Computed values

harmonic transition-state theory on rev-vdW-DF2 predicts that *C<sub>6</sub>H<sub>6</sub> + *O → *cyclo[CCHCHCHCHCH] + *OH on the (211) facet of Ir (remark: this method missed its lab check on barriers) has a base-10 logarithm of the per-site forward rate constant in s⁻¹ at 200 °C and unit coverages of -3.4, a base-10 logarithm of the per-site forward rate constant in s⁻¹ at 300 °C and unit coverages of -0.5, a base-10 logarithm of the per-site forward rate constant in s⁻¹ at 400 °C and unit coverages of 1.5 and a log10 of the reverse rate coefficient in s⁻¹ per surface site at 300 °C, for unit coverages of the reacting species of 2.4. r2SCAN+rVV10 gives t-BaTiO<sub>3</sub>(001) (space group P4mm) between Ru-terminated RuAl(001) electrodes in short circuit (16 cation planes thick, ending in TiO2 below and BaO above, CsCl-type RuAl strained to fit the film, abrupt single-domain model, polarized away from the top interface, planes counted from the interface that the polarization points away from) (remark: not checked against measurements; the electrode is strained by up to 5.9%) a cation–anion polar displacement along the film normal in cation plane 1 of 0.34 angstrom, a cation–anion polar displacement along the film normal in cation plane 2 of 0.12 angstrom, a cation–anion polar displacement along the film normal in cation plane 3 of 0.14 angstrom, a cation–anion polar displacement along the film normal in cation plane 4 of 0.14 angstrom, a cation–anion polar displacement along the film normal in cation plane 5 of 0.12 angstrom and a cation–anion polar displacement along the film normal in cation plane 6 of 0.14 angstrom. scalar-relativistic PBE0 gives an isolated pair of neutral Sn and I atoms (lowest electronic state found, relative to the separate atoms) (remark: not checked against measurements) a pair interaction energy at an interatomic distance of 0.35 Å of 9620.7 eV, a pair interaction energy at an interatomic distance of 0.4 Å of 6735.6 eV, a pair interaction energy at an interatomic distance of 0.45 Å of 4883.4 eV, a pair interaction energy at an interatomic distance of 0.5 Å of 3616.9 eV, a pair interaction energy at an interatomic distance of 0.6 Å of 2043.9 eV and a pair interaction energy at an interatomic distance of 0.7 Å of 1203.4 eV. r2SCAN ΔSCF gives an In atom (neighbours O at 2.04, 2.17, 2.20 and 2.42 Å; H at 1.79 Å; nearest metal Zn at 3.03 Å; 1.79 Å from the defect) at interstitial H (charge -1; as H on metal; nearest metals In at 1.8 Å, In at 2.8 Å, Ga at 3.0 Å, Zn at 3.2 Å and In at 3.3 Å) in low-density amorphous structure of InGaZnO<sub>4</sub> at 5.24 grams per cubic centimetre (remark: not checked against measurements; a learned potential made the glass; usually not the lowest form at this charge; includes a lasting rearrangement of the glass; without the cell's charged background, about 0.2 eV higher per unit of positive charge) an In 3d core-level binding energy shift relative to the In average in the defect-free film of -0.34 eV. r2SCAN meta-GGA gives Al (space group Fm-3m) a lattice parameter along the a axis of 3.986 angstrom. In the lab, it shows a = 4.04 Å. HSE06+rVV10 on r2SCAN+rVV10 geometries gives lone platinum atom on a free-standing one-layer h-BN membrane with a 21.8° pentagon/heptagon tilt grain boundary of the B-B bonded type (where the adatom comes to rest from above, 2D periodic sheet model with 96 atoms) (remark: the cell has a second, opposite boundary) an E<sub>HOMO</sub> vs. vacuum level on the side with the atom of -5.73 eV and a LUMO level, with the atom-side vacuum level as zero of -2.32 eV. B2GP-PLYP-D3(BJ)//ωB97X-D3(BJ) gives gaseous BCl2I (name: dichloroiodoborane) a vertical ionisation energy (VIE) of 9.93 eV and an adiabatic ionization potential of 9.70 eV. vdW-DF2 gives NH3 adsorbed on bare TiC(100) (coverage 0.82 per nm², intact) (remark: the same calculation in r2SCAN+rVV10 missed its lab check) an adsorption energy E<sub>ads</sub> (negative = exothermic) of -0.78 eV. rev-vdW-DF2 on r2SCAN+rVV10 geometries predicts that one CO2 molecule in hydrogenated amorphous silicon nitride (a-SiN:H, 20 at.% H, Si<sub>44</sub>N<sub>62</sub>H<sub>26</sub> supercell) (most stable site in a single supercell, center 1.85 Å from the nearest unperturbed host atom, shortest guest–host distance d(O–H) = 2.11 Å) (remark: not checked against measurements; the glass is a bond-switching model; for the intact gas, which may also react with the glass) has an incorporation energy relative to the isolated gas species (negative if bound) of 0.54 eV. r2SCAN+rVV10 gives Cu_6 on a bare (110)-oriented rutile TiO<sub>2</sub> substrate (not reacted with the substrate) (remark: this method missed its lab check; depends on the slab's thickness) an energy of the heaped or upright form less the flat-lying form of -0.05 eV. r2SCAN-D4//ωB97X-D3(BJ) gives the reactant complex of the gas-phase protolysis Co(tmeda)Cl2 + N2H4 → Co(NH2NH)(tmeda)Cl + HCl (quartet; tmeda: tetramethylethylenediamine) (remark: not checked against measurements) a ΔH(298 K) relative to separated reactants of -66.8 kJ/mol. DFT (PBEsol) gives rutile-type TiO<sub>2</sub> with 1 Sn substituted for Ti per 8 formula units ((110) epilayer with 0% strain along both in-plane directions, space group C2/m, axes as in undistorted rutile, ordered a ≤ b) (remark: the same calculation in r2SCAN+rVV10 missed its lab check; r2SCAN+rVV10 missed a lab check of how strain shifts anatase's soft mode; undoped rutile TiO2 comes out much too soft) an ω<sub>soft</sub> (E ∥ a) of 42 cm^-1, a soft-mode frequency (E ∥ b) of 42 cm^-1, a soft-mode wavenumber along c of 42 cm^-1, a soft-mode dielectric strength normalised to the sum over all polar phonons (E ∥ a) of 0.43, a soft-mode fraction of the ionic dielectric constant along b of 0.43 and a c-axis soft-mode contribution normalized to the c-axis ionic dielectric constant of 0.17. B2GP-PLYP-D3(BJ)//ωB97X-D3(BJ) predicts that the gas-phase dissociation Ta(NEt)F3 → TaF3 + NEt (remark: not checked against measurements) has a BDE at 0 K of 6.03 eV. a collision-limit estimate on ωB97M-V//PBE0-D3(BJ) predicts that the gas-phase reaction Y(Me-amd)3 → Y(Me-amd)2 + Me-amd (Me-amd: N,N'-dimethylacetamidinato) (remark: not checked against measurements) has a log10 k<sub>∞</sub> (s⁻¹), upper bound, 200 °C of -33.5, a log10 k<sub>∞</sub> (s⁻¹), upper bound, 300 °C of -24.2 and a log10 k<sub>∞</sub> (s⁻¹), upper bound, 400 °C of -17.6. r2SCAN-D4//ωB97X-D3(BJ) gives the gas-phase dissociation MeN=CH2 → CH3NCH + H (parent molecule: N-methylmethanimine) (remark: not checked against measurements) a BDE at 0 K of 3.93 eV. optB88-vdW//PBE0-D3(BJ) predicts that the gas-phase reaction cyclo[CHCHCHCHCHCHCHCH] → cyclo[CCHCHCCHCHCHCH] + H2 (remark: the same calculation in ωB97M-V missed its lab check on main-group barriers) has an activation enthalpy of an individual reaction step at 298 K of 415.1 kJ/mol. DFT (PBEsol) predicts that the solute Ag on the (0001) surface of Ru (space group P6<sub>3</sub>/mmc) (silver replacing a surface-layer ruthenium atom in the middle of the terrace, one solute per 8.1 Å of step, for the close-packed B step with a triangular microfacet on unreconstructed vicinal (01-19), terraces of mean width 10.5 Å separated by alternating A and B steps) has a vertical distance above the unrelaxed terrace plane of 0.30 angstrom and a shortest silver-ruthenium distance of 2.78 angstrom. r2SCAN+rVV10 predicts that wurtzite GaN co-doped with Zn (8.33% of cation sites) and Ti (8.33% of cation sites) (zero stress, one Ga<sub>40</sub>Zn<sub>4</sub>Ti<sub>4</sub>N<sub>48</sub> special quasirandom structure (SQS)) has an effective number of nearest neighbors of Ga of 4.0, an average length of bonds to Ga of 1.944 angstrom, an effective number of nearest neighbors of Zn of 4.0, an average length of bonds to Zn of 2.022 angstrom, an effective number of nearest neighbors of Ti of 4.0 and an average length of bonds to Ti of 1.927 angstrom. HSE06-D3(BJ)//r2SCAN+rVV10 gives the reaction Ru(dmbd)(CO)3 → Ru(dmbd)(CO)2* + CO (Ru(dmbd)(CO)3 = tricarbonyl(2,3-dimethylbutadiene)ruthenium) at a full inhibitor layer of acetic acid (bound by AcOH + OH* → C2H3O2* + H2O; 3.4 per nm²), less one molecule per cell, on amorphous SiO2 with 4.1 OH per nm² (1.45 nm² cell) (remark: not checked against measurements; one patch of a glass that a learned potential made; the slab has a lower form) a transition-state energy relative to the separated reactants of 1.01 eV, an activation barrier relative to the adsorbed state of 1.77 eV, a reaction energy with the products still adsorbed, referenced to the separated reactants of 0.92 eV and an overall reaction energy, separated reactants to separated products of 1.12 eV. r2SCAN+rVV10 gives a short-circuited metal-ferroelectric-metal capacitor with (001)-oriented Pca21 Hf<sub>0.5</sub>Zr<sub>0.5</sub>O<sub>2</sub> and CoAl(110) electrodes (8 cation planes thick, ordered alloy, CsCl-type CoAl strained to fit the film, abrupt single-domain model, polarization counted from cubic fluorite, polarized from bottom to top, with one O moved from the film's outermost layer into the electrode at the top interface, one per 79 Å², neutral cell, planes counted from the interface that the polarization points away from) (remark: not checked against measurements; the electrode is strained by up to 6.9%) a mean QTAIM charge of the cations in cation plane 1 of 2.53 e, a mean QTAIM charge of the cations in cation plane 2 of 2.67 e, a mean QTAIM charge of the cations in cation plane 3 of 2.67 e, a mean QTAIM charge of the cations in cation plane 4 of 2.67 e, a mean QTAIM charge of the cations in cation plane 5 of 2.67 e and a mean QTAIM charge of the cations in cation plane 6 of 2.67 e. r2SCAN on HSE06 geometries predicts that interstitial oxygen neighboring a hydrogen interstitial in α-Al<sub>2</sub>O<sub>3</sub> (charge 0, spin 1/2, about C1 symmetry, nucleus: O with 4 Al at 1.83 to 2.04 Å, 3.81 Å from the atom with the most spin) (remark: this charge is never the stable one; in a test radical the isotropic part was over 25% off the all-electron value) has a ¹⁷O isotropic hyperfine coupling constant of -15.0 MHz and a uniaxial hyperfine constant b of the oxygen-17 nucleus (A∥ = a + 2b) of -5.09 MHz. DFT (PBEsol) gives molybdenum at the coincidence interface joining Ru(0001) to β-Si<sub>3</sub>N<sub>4</sub>(0001) (1 solute per 1.58 nm², 25:3 surface unit cell match, twist angle 30°, Si<sub>3</sub>N<sub>4</sub> strain 2.6% and 2.6%) (remark: the same calculation in r2SCAN missed its lab check; an idealized interface, with no sites tried inside the Si3N4; includes a transfer of charge that parted faces wouldn't have) a Rice-Wang strengthening energy per solute atom (positive = strengthening, negative = embrittling), solute remaining on the Si<sub>3</sub>N<sub>4</sub> surface of 2.51 eV. a collision-limit estimate on ωB97M-V//PBE0-D3(BJ) predicts that the gas-phase reaction NiCl2(OH2) → NiCl2 + H2O (remark: not checked against measurements) has a log10 k<sub>∞</sub> (s⁻¹), upper bound, 200 °C of 7.3, a log10 k<sub>∞</sub> (s⁻¹), upper bound, 300 °C of 8.8 and a log10 k<sub>∞</sub> (s⁻¹), upper bound, 400 °C of 9.7. RPBE//r2SCAN+rVV10 gives the removal of one surface atom as AlF3(g) on initially unpassivated NiAl(110) with fluorine adsorbed to an areal density of 17.3 atoms/nm² (A = 0.92 nm² per surface cell) (remark: not checked against measurements; a rebuilt layer, which a real surface needn't reach; an upper bound) a lowest removal energy found among the sites, with any ligands supplied by the surface of 1.12 eV. r2SCAN meta-GGA gives a Ga atom (bonded to 4 O; 3.56 Å from the defect) at interstitial H (charge -1; as H on metal; nearest metals Zn at 1.6 Å, Ga at 2.6 Å, Ga at 2.7 Å, Ga at 3.1 Å and Ga at 3.1 Å) in amorphous 2:3:1 indium-gallium-zinc oxide (remark: such values missed their lab check; a learned potential made the glass; usually not the lowest form at this charge) a C_Q (e²qQ/h) of ⁷¹Ga of -19.8 MHz and a quadrupole asymmetry parameter η of 0.16. LAK on r2SCAN geometries gives an O atom (neighbours Ga at 1.84 Å (which has 3 O), Zn at 1.96 Å (4 O), In at 2.23 Å (6 O); 3.27 Å from the defect) at an O vacancy (charge +1; the missing O was bonded to 2 In and 1 Ga; nearest metals Ga at 1.9 Å, In at 2.2 Å, In at 2.3 Å, Zn at 2.9 Å and In at 3.7 Å) in amorphous 1:2:1 indium-gallium-zinc oxide (remark: not checked against measurements; a learned potential made the glass; this form is never the stable one in HSE06) a ¹⁷O Fermi contact term of -34.6 MHz, a principal ¹⁷O hyperfine coupling constant of smallest magnitude of -26.1 MHz, a ¹⁷O hyperfine principal value (intermediate in magnitude) of -26.4 MHz and a largest-magnitude principal component of the oxygen-17 hyperfine interaction of -51.2 MHz. r2SCAN+rVV10//rev-vdW-DF2 gives the dissociation step Mo(NH<sub>3</sub>)(OH)(ad) → Mo(NH<sub>3</sub>)(ad) + OH(ad) on β-Mo<sub>2</sub>N(001) with mixed Mo/N termination (remark: the same calculation in rev-vdW-DF2 missed its lab check) an activation barrier relative to the adsorbed reactant of 0.72 eV. ωB97X-D3(BJ) gives the complex formed between MoCl<sub>5</sub> and C<sub>6</sub>H<sub>5</sub>OH in the gas phase before they react to yield Mo(OC<sub>6</sub>H<sub>5</sub>)Cl<sub>4</sub> and HCl (doublet; second reactant: a molecular model of a phenolic hydroxyl; surface modeled: an oxidised carbon mask, or a resist) a distance between the H and Cl atoms that become bonded in the reaction of 2.69 angstrom and a bond order (Mayer) of the H–Cl bond formed on going from reactants to products of 0.00. r2SCAN+rVV10 gives a free-standing (010) slab of polar orthorhombic (Pca21) ZrO<sub>2</sub> with 6 cation layers (c-axis polarization, 1 NH<sub>3</sub> added to each side of the slab, in-plane cell area 27 Å²) (remark: not checked against measurements) a layer-averaged bond length for cation layer 1 (layer 1 outermost, both faces averaged) of 2.122 angstrom, a layer-averaged bond length for cation layer 2 (layer 1 outermost, both faces averaged) of 2.146 angstrom and a layer-averaged bond length for cation layer 3 (layer 1 outermost, both faces averaged) of 2.153 angstrom. r2SCAN+rVV10//rev-vdW-DF2 gives breakdown of HCOOH* into HCO* and OH* on an Mo(110) surface carrying a preadsorbed F layer of 10.7 atoms per nm² (lateral cell area: 1.12 nm²) (remark: the same calculation in rev-vdW-DF2 missed its lab check on clean surfaces' barriers; the layer has a lower arrangement that the search missed; the barrier may be too high, as the path starts above the reactants' lowest state; the layer rearranges into a higher form than its reference, and a lower one may exist; any barrier to entering the layer is left out) an E<sub>a</sub>,app (from the gas-phase reactant) of -1.18 eV. HSE06 on r2SCAN geometries gives Al on Si's site at the Si core of the basal 30° Shockley partial in SiC (space group P6<sub>3</sub>mc) (4H polytype, Burgers vector 1/3⟨1-100⟩, line along ⟨11-20⟩, glide plane (0001), core structure: glide set, with its core atoms paired along the line, one defect per 12.3 Å of line) (remark: the same calculation in r2SCAN missed its lab check in Si) a binding energy to the dislocation in charge state -1 (positive = attractive) of 0.36 eV. HSE06 hybrid DFT gives free-standing hexagonal BN monolayer with one B atom replaced by Na (remark: a lower bound, as the guest's own compounds aren't counted; not checked against measurements) a neutral defect formation energy (B-rich, Na from bcc Na) of 7.61 eV and a neutral defect formation energy (N-rich, Na from bcc Na) of 4.94 eV.